According to r2SCAN+rVV10, La2Ge2Bi (space group P4/mbm) has an interband ε2 (0.5 eV) of 50, an interband ε2 (0.75 eV) of 46, an interband ε2 (1 eV) of 31, an interband ε2 (1.25 eV) of 30, an interband ε2 (1.5 eV) of 23 and an interband ε2 (2 eV) of 24. According to DFT-r2SCAN, tetragonal MgPd5Cu2 (space group I4/mmm, tetragonal) has a quadrupole coupling size (Cu) of 11.5 MHz and a highest NQR line (Cu) of 6.24 MHz. According to DFT-r2SCAN, trigonal AcMgIO6 (space group P312, trigonal) has a mean Bader basin volume (Mg) of 4.6 Å³, a mean Bader basin volume (Ac) of 22.8 Å³, a mean Bader basin volume (I) of 8.3 Å³ and a mean Bader basin volume (O) of 15.3 Å³. At the r2SCAN+rVV10 shifted to the HSE06 gap level, Cs3Nd2ErSe6 (space group C2/m) (remark: 4f levels left out) shows an onset of direct absorption at 1 per μm of 3.17 eV, a calculated onset above band gap of 0.60 eV, an onset of direct absorption at 10 per μm of 3.28 eV, a direct absorption at 589 nm of 0.00 per μm and an efficiency of an ideal solar cell 0.5 μm thick by direct absorption of 2.5 %. At the DFT-r2SCAN level, Fe2MnGa (space group Immm) shows an interband ε2 (0.5 eV) of 56, an interband ε2 (0.75 eV) of 42, an interband ε2 (1 eV) of 23, an interband ε2 (1.25 eV) of 22, an interband ε2 (1.5 eV) of 18 and an interband ε2 (2 eV) of 14. According to r2SCAN+U, triclinic Ni2Mn3Fe(PO4)6 (space group P1, triclinic) has an electrons per atom (filled shells, P 3p) of 1.0, a band centre from the valence band top (filled shells, P 3p) of -6.11 eV, an electrons per atom (filled shells, O 2p) of 5.1 and a band centre from the valence band top (filled shells, O 2p) of -3.93 eV. According to r2SCAN+rVV10, Tl2HI2 (space group C2/m) has an electron density of states mass of 1.3 m_e, an effective density of conduction states at 300 K of 3.5e+19 per cm³, a distance to the next conduction band of 0.64 eV, a hole mass of 1.0 m_e, a hole density of states mass of 1.2 m_e and an effective density of valence states at 300 K of 3.3e+19 per cm³. According to DFT-r2SCAN, monoclinic Fe3CoAs4 (space group Pm, monoclinic) has a mean Bader basin volume (Fe) of 10.6 Å³, a mean Bader basin volume (Co) of 10.7 Å³ and a mean Bader basin volume (As) of 17.1 Å³. According to DFT-r2SCAN, tetragonal Co2GaAl (space group P4/mmm, tetragonal) has an elastic constant (C11) of 258 GPa, an elastic constant (C12) of 146 GPa, an elastic constant (C13) of 131 GPa, an elastic constant (C33) of 332 GPa, an elastic constant (C44) of 141 GPa and an elastic constant (C66) of 151 GPa. According to DFT-r2SCAN, orthorhombic YSc4O (space group Cmcm, orthorhombic) has a mean Bader basin volume (Y) of 27.6 Å³, a mean Bader basin volume (Sc) of 21.2 Å³ and a mean Bader basin volume (O) of 13.5 Å³. At the DFT-r2SCAN level, monoclinic NaLi2PdF8 (space group P2/m, monoclinic) shows a magnetisation of 0.083 T. According to DFT-r2SCAN, tetragonal PdRhGeO6 (space group P4_2nm, tetragonal) has a mean electron mass of 6.00 m_e.